Simulation summary

According to HISS, a Si dangling bond (backed by two Si and one Ge) near the interface of nitrided SiO2 on Si0.75Ge0.25(110) strained to Si (0.6 Å into the Si0.75Ge0.25 from interface 1, total charge 0, reaction: Si• + H2 → Si-H + H) (remark: one path at one site in one model; the released atom ends up bonded, not free; an end point may not be fully relaxed; more than one step, with one saddle converged; the path dips below its end; the same calculation in HSE06 missed its lab check) has a reverse barrier of 0.64 eV.

According to r2SCAN+rVV10, the etch step *GaF2 + HF(g) → *GaF2-F + H (on 1 O) (HF splitting its H-F bond; once the site has reacted with 2 HF) on adsorbate-free amorphous InGaZnO₄ (1.16 nm² slab cell) (remark: not checked against measurements; a lower path may exist; a surface atom is also pulled from its site; one patch of a glass that a learned potential made; other bonds change too; the product isn't quite the equation's) has a reverse barrier of 0.50 eV.

According to hybrid DFT (HSE06), a carbon dangling bond (C on a top-layer Si site, with three C neighbors) near the interface between SiO₂ and the polar faces of 4H-SiC (model 4) (0.9 Å into the 4H-SiC from interface 1, the Si face, (0001), of 4H-SiC against SiO2, total charge +1, reaction: C-H + H in a bond of the channel → bare C + H2) (remark: one path at one site in one model; the bonds that change differ from those named; this method missed its lab check) has a reverse barrier of 0.84 eV.

According to RPBE//r2SCAN+rVV10, the etch step (*N)3Si(NH2) + HF(g) → (*N)3SiF + NH3(g) (HF replacing NH2) on β-Si₃N₄(10-10) surface with 4.5 NH₂ groups and 4.5 NH groups per nm² (A_cell = 1.32 nm²) (remark: r2SCAN+rVV10 missed its lab check on barriers; a higher saddle may lie on the way; the saddle covers only a later part of the step; the saddle covers only part of the step) has a reverse barrier (from the adsorbed products) of 1.89 eV.